When a (110)-oriented surface of V2MoPd intermetallic (P4/mmm) (10.8 Å film) is calculated with DFT (r2SCAN), the γ_surf is 2.28 J m⁻².
We ran HISS on N2 O1 Ta1 Y1(110) (Pmc2_1) (9.0 Å film) (remark: doubtful: it includes the strain energy of another functional's geometry) and found that its γ_surf is 2.22 J m⁻².
We ran HISS on a (100)-oriented surface of SrAgCu intermetallic (I-4m2) (8.5 Å film) (remark: doubtful: it includes the strain energy of another functional's geometry) and found that its γ_surf is 0.71 J m⁻².
We ran DFT (LDA) on a (110)-oriented surface of Zr2Co2Sn intermetallic (Cmmm) (3.7 Å film) and found that its γ_surf is 2.07 J m⁻².
We ran DFT (r2SCAN) on a (110)-oriented surface of TiTaNbRh intermetallic (F-43m) (8.9 Å film) and found that its γ_surf is 2.35 J m⁻².
When As1 Ca2 Ga1 Ge1(010) (P2_1/m) (8.3 Å film) is calculated with DFT (r2SCAN), the γ_surf is 0.85 J m⁻².
We ran rMS-RPBEl on a (100)-oriented surface of SrScIn intermetallic (P4/nmm) (12.3 Å film) (remark: doubtful: it includes the strain energy of another functional's geometry) and found that its γ_surf is 0.85 J m⁻².
We ran optPBE-vdW on Ag2 Cd1 S2 Se2 Si1(110) (Fmm2) (11.3 Å film) (remark: doubtful: it includes the strain energy of another functional's geometry) and found that its γ_surf is 0.64 J m⁻².